Calculated properties

| formula | case | theory | remark | E_mix (reference: Ga4Te2SeS and Al4Te2SeS sheets of the same type) [meV atom⁻¹] |
|---|---|---|---|---|
| Al3Ga5Te4Se2S2 | two-dimensional (2D) nanosheet | PBE+D3 | doubtful: it includes the strain energy of another functional's geometry | -9.254 |
| Al3GaTe2SeS | two-dimensional (2D) nanosheet | PBEsol+D3 | doubtful: it includes the strain energy of another functional's geometry | -6.563 |